Task: estimate the r2SCAN molecular dynamics result for the recoil ejection of AlF2 from the surface of fluorinated α-Al2O3(0001), with 5.1 terminal F and 5.1 bridging F per nm² (kick along the outward normal to the group AlF2 as a whole with ligands that it shared with its neighbours, which has 2 Al-O and 2 F-Al bonds to the surface and whose Al lies 1.61 Å below the highest atom, 1.37 nm² cell at 0 K, one trajectory after a recoil of 14.82 eV).
Answer: greatest force pulling the AlF2 back 6.79 eV/Å, rise of the AlF2 at the greatest force 0.780 Å, angle of its flight from the normal (as the AlF2 comes clear) 21 degrees, kinetic energy of its lateral motion (as the AlF2 comes clear) 0.26 eV, kinetic energy of its rotation and vibration (as the AlF2 comes clear) 1.02 eV and kinetic energy of the slab (as the AlF2 comes clear) 1.00 eV